Compound  Space group  Case  Theory  Remark  Result
CO adsorbed on fluorinated bixbyite Y2O3(111), with 3.1 bridging F per nm²  -  coverage 0.52 per nm², intact  ωB97M-V//r2SCAN+rVV10  not checked against measurements  Ead (negative values indicate attraction to the surface) -0.39 eV
MoSi2 (moly disilicide)  I4/mmm  random vacancies on the Si sublattice, 3.2 per 100 lattice sites, or 5% of the Si sites, atoms at rest, averaged over directions  r2SCAN + Kubo-Greenwood on PBEsol geometries  not checked against measurements; the host has few or slow carriers, so it may be off severalfold  electrical resistivity in the T → 0 limit 148 micro-ohm cm; residual resistivity per unit defect concentration 47 μΩ cm per % of sites
gas-phase dissociation Ru(acac)(cod)⁺ → Ru(acac)⁺ + cod  -  acac: acetylacetonato, cod: 1,5-cyclooctadiene  ωB97M-V//ωB97X-D3(BJ)  not checked against measurements  dissociation energy (T = 0 K) 3.74 eV
Si(001)–SiO2 interface model 2  -  Si atom (bonded to 3 O at 1.62 to 1.64 Å and 1 Si at 2.53 Å; 1.2 Å from the defect's centre; 3.2 Å into the amorphous SiO2 from the interface) at an O vacancy (charge 0; 2.5 Å into the amorphous SiO2 from the interface) in a stack  DFT-HSE06  one small model of the interface  ground-state Si partial charge from intrinsic atomic orbitals 1.41 e